r2SCAN+D4 predicts that the (0001) face of rhombohedral Sb₂Te₃ (R3̄m, rhombohedral) has a γ_surf of 0.1 J/m2.

r²SCAN predicts that TaGa₃Ca₃Si₂O₁₄ (P321, trigonal) has a high-frequency dielectric constant of 3.27, a lowest zone-centre optical mode frequency of 47 cm^-1 and a top of the phonon spectrum at Γ with the LO–TO correction applied of 1038 cm^-1.

HSE gives NbTaHf₂Ba₃O₁₂ (R3m, rhombohedral) an atomic volume of 14 Å^3/atom.

r2SCANh predicts that Al₈Ga₇SbAs₁₆ (R3m, rhombohedral) has a net spin moment of 0.0 Bohr magnetons per atom.

r²SCAN gives Zr2Re7N14 (Ama2) a bulk modulus K of 232 GPa.

revTPSS predicts that PtIr (C2/m, monoclinic) has an atomic volume of 14 Å^3/atom.

r²SCAN predicts that the (121) face of FeTaSi₂ (Pbam, orthorhombic) has a work function φ of 4.5 eV.

r²SCAN predicts that Pt5Al2Ge (Pbam) has a shear elastic modulus of 38 GPa and a Young's modulus of elasticity of 107 GPa.

r²SCAN gives Fe2Co3NiGaSi (Pmn21) a shear elastic modulus of 95 GPa and a Young's modulus of elasticity of 245 GPa.

r²SCAN predicts that CaAu2HfO4 (C2/c) has a shear elastic modulus of 35 GPa and a Young's modulus of elasticity of 96 GPa.

r²SCAN gives AlHf₃C (Pm3̄m, cubic) a ΔHf of -0.5 eV atom⁻¹.

r²SCAN gives W₃Mg₂N₅ (P6̄m2, hexagonal) a net spin moment of 0.0 Bohr magnetons per atom.

HSEsol gives BeCu₂SiTe₄ (I4̄2m, tetragonal) an atomic volume of 24 Å^3/atom.

G₀W₀@r2SCAN predicts that GeB₄O₇ (Pmn2₁, orthorhombic) (start: r²SCAN) has a G0W0-corrected r2SCAN minimum direct band gap of 7.50 eV and a direct QP gap minus fundamental QP gap (G_0W_0 from r2SCAN) of 0.68 eV.

r2SCAN+U gives Sc₃FeNiLi₃O₈ (C222, orthorhombic) a max. atomic moment of 3.46 μB, a magnetization of 0.00 T and an energy advantage of parallel spin alignment over the best alternative arrangement of -33 meV per magnetic atom.

r²SCAN predicts that Hf₁₁PdO₂₄ (P1, triclinic) has a shear elastic modulus of 101 GPa and a Young's modulus of elasticity of 263 GPa.

r²SCAN predicts that Fe₂NiCuSr₈Ge₄O₂₄ (P4mm, tetragonal) has an atomic volume of 11 Å^3/atom.

r²SCAN predicts that AlGaP₂ (P4̄m2, tetragonal) has a density of 3.22 g/cm^3, an E_hull (compound itself excluded from the hull) of 4 meV per atom and an atomization energy per atom of 3.93 eV atom⁻¹.

r²SCAN gives Sn₂GaIr (Cmce, orthorhombic) a ΔHf of -0.2 eV atom⁻¹.

HSE gives NbMg₆Sb₂N₉ (C2/m, monoclinic) a theoretical VBM–CBM gap of 2.8 eV.

HSE gives Sc₂Mn₅O₈ (Cmmm, orthorhombic) an atomic volume of 12 Å^3/atom.

r²SCAN predicts that Co7Zn2 (C2/m) has a max. atomic moment of 1.91 μB, a magnetization of 1.42 T, an unsigned degree of spin polarisation at EF of 67 % and an energy advantage of parallel spin alignment over the best alternative arrangement of 49 meV per magnetic atom.

r2SCAN+U predicts that ThPb₂O₄ (R3̄m, rhombohedral) has a ΔHf of -2.5 eV atom⁻¹.

r²SCAN predicts that Ba4Ag3Si20 (P-43n) has a bulk modulus K of 77 GPa.

r2SCANh predicts that Ba14AcBi7In6O42 (R-3) has a ΔHf of -2.2 eV atom⁻¹.

r²SCAN gives Na₂Si₂O₅ (P2/c, monoclinic) an average surface energy of the equilibrium crystal shape of 0.45 J/m2, a proportion of the equilibrium particle surface occupied by the dominant facet type of 42 %, a flatness of the Wulff construction of 1.07, an elongation ratio of the Wulff shape of 3.51, a sphericity of the equilibrium crystal shape of 0.72 and a nanoparticle formation energy (size 5 nm) of -2.647 eV atom⁻¹.

r²SCAN predicts that Cs₂P₂S₆ (Immm, orthorhombic) has a ΔHf of -0.8 eV atom⁻¹.

r2SCAN+U predicts that TaTi₂FeO₈ (Pmma, orthorhombic) has an atomic volume of 12 Å^3/atom.

band alignment (HSE06, as a correction to r2SCAN+rVV10) predicts that the (010) face of Ti₃Bi₂Na₂O₁₀ (Pc, monoclinic) (against: CdTe) (remark: a learned potential puts a cut that couldn't be used 0.40 J/m² lower) has a HSE06 CBO vs. CdTe at the lowest-energy facet of 1.52 eV, a HSE06 hole injection barrier from CdTe at the lowest-energy surface of 0.93 eV and a barrier height min(Φe, Φh) from CdTe at the HSE06 level of 0.93 eV.

r2SCAN+rVV10, with faces that a learned potential relaxed and DFT didn't predicts that BaCuAu (P63/mmc) has a formation energy of a 5 nm nanoparticle from MLIP-relaxed slabs (no DFT relaxation) of -0.278 eV atom⁻¹.

r²SCAN predicts that Hf9Hg5C8 (P-3m1) has a density of 12.81 g/cm^3, an E_hull (compound itself excluded from the hull) of 18 meV per atom, an atomization energy per atom of 6.29 eV atom⁻¹ and a total density of states (TDOS) at EF of 0.36 per eV per atom.

r²SCAN gives Ag7V8O24 (C2) a shear elastic modulus of 10 GPa and a Young's modulus of elasticity of 28 GPa.